formula & space group & case & theory & remark & result \\
\hline
hafnium monosilicide (HfSi) & Cmcm & (111) surface plane & RPBE & on (111), nearest to Hf and Si & barrier to splitting gaseous NH3 in RPBE 0.32 eV; barrier to splitting adsorbed NH3 in RPBE 1.05 eV; transition-state energy for splitting NH3 in RPBE 0.32 eV \\
NaY$_{4}$GaS$_{4}$(001) & I4/m & - & RPBE & on (001), N next to Y, H to Ga and Y & barrier to splitting gaseous NH3 in RPBE 0.16 eV; barrier to splitting adsorbed NH3 in RPBE 0.85 eV; transition-state energy for splitting NH3 in RPBE 0.16 eV; energy of NH3's fragments side by side in RPBE -0.79 eV \\